Simulation summary

* scheelite-type lanthanum orthoarsenate, temperature: 300: r2SCAN κL along the highest-κ direction at 300 K (r2SCAN, BTE) 6.91 W m-1 K-1, lowest directional κL at 300 K (r2SCAN, phonon BTE) 5.16 W m-1 K-1, κL anisotropy (max/min) at 300 K from the r²SCAN phonon BTE 1.34, direction-averaged phonon thermal conductivity of the isotopically pure crystal at 300 K from the Boltzmann transport equation with r2SCAN 6.33 W m-1 K-1, ⟨Γ/ω⟩ (phonon BTE, r2SCAN, 300 K) 1.3 %, r2SCAN BTE coherent share of κ_lat at 300 K 4 %